When V3C (Pnma) is calculated with DFT (LDA) (remark: doubtful: it includes the strain energy of another functional's geometry), the energy of formation is -0.39 eV per atom.

When Hf2TiBi (Cmcm) is calculated with DFT-r2SCAN, the density of states within about 0.2 eV of the Fermi level is 0.941 states/eV per atom.

We ran DFT-HSE06 on ordered BeZnS0.5Te1.5 (R3m) and found that its bulk modulus is 59 GPa.

We ran DFT-r2SCAN on Co4Ag3 (R-3m) and found that its net moment is 1.06 μB per atom.

When Cr3NbHf2N6 (P3m1) (at 2.5 GPa) is calculated with rMGGAC (remark: doubtful), the density of states within about 0.4 eV of the Fermi level is 0.270 states/eV per atom, the spin polarisation near the Fermi level is -15.13 % and the largest spin moment on one atom is 2.627 μB.

We ran DFT-r2SCAN on L21 TiFe2Ga (remark: doubtful) and found that its mean Fermi velocity is 2.054 10⁵ m/s, its spin polarisation near the Fermi level is -59.72 % and its largest spin moment on one atom is 2.493 μB.

When SrS (Pm-3m) (at 3 GPa) is calculated with DFT-r2SCAN, the mean electron mass is 0.36 electron masses.

When Ag2SiSeTe2 (Cmc21) (-1.6% biaxial strain in the (100) plane) is calculated with PBE0, the calculated smallest direct gap is 2.208 eV.

We ran DFT-PBEsol on In2GaP2As (Cm) (remark: without LO-TO splitting) and found that its top optical phonon is 349 cm⁻¹.

We ran MACE-MPA-0 (machine-learned potential) on YTaN2 (P63/mmc) and found that its volume is 12.0 Å³ per atom.

We ran TM on MnCo2Ge (Fm-3m) (+1% biaxial strain in the (111) plane) and found that its net moment is 1.25 μB per atom. When unstrained MnCo2Ge (Fm-3m) is measured, the saturation moment per atom is 1.27 μB (magnetisation measurement).

We ran DFT-PBEsol on Mn5Ni (Amm2) and found that its calculated band gap is 0.00 eV.

When YNiAu4 (F-43m) is calculated with SevenNet-l3i5 (machine-learned potential), the lowest optical phonon at the zone centre (negative if imaginary) is -86.83 cm⁻¹.

We ran DFT-PBEsol on In5BAs6 (Pm) (remark: without LO-TO splitting) and found that its top optical phonon is 571 cm⁻¹.

We ran DFT-r2SCAN on LiAgScAlSe4 (Aem2) and found that its energy relative to the I-4 order is 55.17 meV/atom.

We ran RPA@r2SCAN on CdAsP (R3m) (remark: doubtful: it includes the strain energy of another functional's geometry) and found that its energy of formation is 0.18 eV per atom.